Calculated properties

r2SCAN meta-GGA predicts that Cr3Si-type V₃Au (on the lattice of V3Ga) has a mean density of states in a window of roughly ±0.2 eV centred on E_F of 0.914 states/eV per atom, a degree of spin polarisation around E_F of 24.87 % and a maximum local spin moment of 0.517 μB.
HSE06 hybrid DFT predicts that TaTi2N3 in P63mc has a mean density of states in a window of roughly ±0.4 eV centred on E_F of 0.285 states/eV per atom.
DFT-LDA predicts that tetragonal K₂O (potassium oxide) in P4₂/mnm (remark: without LO-TO splitting) has a highest Γ-point phonon frequency of 294 cm-1.
optB88-vdW predicts that Y10PN in P2/m (+3% biaxial strain in the (001) plane) has a V/N of 29.5 Å3/atom.
HSE06+D3(BJ) gives PCl3 in P-1 a K_0 of 7 GPa.
GGA-PBEsol predicts that hexagonal niobium cobalt silicide NbCoSi in P6̄2m has a C44 of 152.7 GPa, a Poisson's ratio (Hill) of 0.279, a polycrystalline longitudinal sound velocity of 7.186 km s⁻¹, a v_t (polycrystal) of 3.981 km s⁻¹ and a θ_D from elastic constants of 560.0 K.
optB88-vdW predicts that monoclinic TaNb₃PN₃ in Cm (remark: doubtful: it includes the strain energy of another functional's geometry) has a mixing enthalpy with respect to Cm TaNb₃P₄ and Cm TaNb₃N₄ of 180.8 meV atom⁻¹.
GGA-PBEsol gives SrCd2O3 in Cmmm (on the lattice of SrCu2O3) a lowest optical-branch frequency at the BZ center (negative for an imaginary mode) of -391.8 cm-1.
GGA-PBEsol predicts that hexagonal sodium cadmium antimonide NaCdSb in P6₃/mmc has an enthalpy of formation of -0.25 eV per atom.
HSE06+BSE predicts that rhombohedral indium gallium aluminum oxide InGaAl₂O₆ in R3̄ has a n_BSE(589 nm) of 1.952.
r2SCAN meta-GGA gives tetragonal tungsten titanium carbide WTi₄C₅ in I4/m a phonon resistivity ρ_ph perpendicular to c at T = 300 K of 26.34 μΩ cm, a ρ_ph(300 K) along c of 27.16 μΩ cm, an electron-phonon coupling constant λ of 0.546 and a conduction-electron mean free path at 300 K of 5.464 nm.
r²SCAN+D3(BJ) predicts that hexagonal Sb₂Te (+0.75% biaxial strain in the (10-10) plane) has a mean density of states in a window of roughly ±0.2 eV centred on E_F of 0.067 states/eV per atom, a strain energy E_s of 0.544 meV atom⁻¹ and a mean in-plane stress σ_∥ (positive = tensile) of 0.382 GPa.